According to optPBE-vdW, PdGeS [Pca2<sub>1</sub>, no. 29] (under biaxial strain of +1.5% in the (010) plane) has an energy relative to the unstrained structure of 5.160 meV/atom and a mean in-plane stress (negative in compression) of 3.106 GPa.